First-principles data

crystal	case	method	remark	initial-state O 1s binding-energy shift (relative to its element's mean in the defect-free film) [eV]	initial-state O 1s binding-energy shift (relative to the same atom without the defect) [eV]
amorphous InGaZnO4 (cooled at 270 K/ps)	O atom (bonded to 1 In, 2 Ga and 1 Zn; 3.75 Å from the defect) at an O vacancy holding two H (charge 0; as two H on metals; the missing O was bonded to 2 In and 2 Ga; nearest metals Ga at 1.8 Å, In at 2.1 Å, Ga at 2.4 Å, In at 2.5 Å and In at 3.6 Å)	DFT (r2SCAN)	not checked against measurements; a learned potential made the glass; with the core hole its sign may differ	0.38	-0.32